First-principles data

## zinc silicate-II, -1% (001) biaxial strain
SevenNet-0 (machine-learned potential) results
elastic strain energy: 0.918 meV per atom
average of the two in-plane principal stresses (tension taken as positive): -1.240 GPa

## tetragonal MnFeNi6 in P4/mmm, -2.4% (110) biaxial strain
PET-OMat-S (machine-learned potential) results
elastic strain energy: 14.91 meV per atom
average of the two in-plane principal stresses (tension taken as positive): -9.204 GPa

## Hg4ZnS5 in R3m, -2.4% biaxial strain in the (10-10) plane, other dimensions held
MACE-MPA-0 (machine-learned potential) results
elastic strain energy: 11.56 meV per atom
average of the two in-plane principal stresses (tension taken as positive): -3.164 GPa

## wurtzite AlAs in P63mc, +1.2% biaxial strain in the (10-10) plane
GGA-PBEsol results
elastic strain energy: 3.125 meV per atom
average of the two in-plane principal stresses (tension taken as positive): 1.759 GPa